First-principles data

Si(111), with one H on each top Si atom, surface Si atom (bonded to 4 Si; 0.8 Å below the surface's top heavy atom; one of 9 alike) / r²SCAN+rVV10 / bond length Si-Si 2.35 Å